TiTaRu2 (space group Fm-3m) by DFT (PBEsol) → ⟨vF⟩ 3.550 10⁵ m/s, VRH shear modulus G 80.49 GPa, aggregate Young's modulus Y (VRH) 218.5 GPa, elastic tensor component C11 340.6 GPa, elastic tensor component C12 212.8 GPa, elastic tensor component C44 93.92 GPa